Task: estimate the r2SCAN meta-GGA result for a sheet of Sn2MgCdO4 (remark: doubtful: it includes the strain energy of another functional's geometry).
Answer: mixing energy relative to isostructural SnCdO2 and SnMgO2 sheets 0.999 meV atom⁻¹